Simulation summary

triclinic As2TeS2 (space group P-1, #2) / r2SCAN+rVV10 / V/N 28.5 Å³/atom
trigonal Rh2Si2Se (space group P-3m1, #164) / r2SCAN+rVV10 / V/N 16.2 Å³/atom